DFT results

formula	theory	remark	upper limit of log10 k∞ (k∞ in s⁻¹) at 200 °C	upper limit of log10 k∞ (k∞ in s⁻¹) at 300 °C	upper limit of log10 k∞ (k∞ in s⁻¹) at 400 °C
gas-phase reaction Al(SMe)3 → Al(SMe)2 + SMe	a collision-limit estimate on ωB97M-V//PBE0-D3(BJ)	not checked against measurements	-21.8	-14.5	-9.4
the gas-phase reaction GeCl3(NMe2) → GeCl2(NMe2) + Cl	a collision-limit estimate on CCSD(T)//PBE0-D3(BJ)	not checked against measurements	-23.7	-16.6	-11.5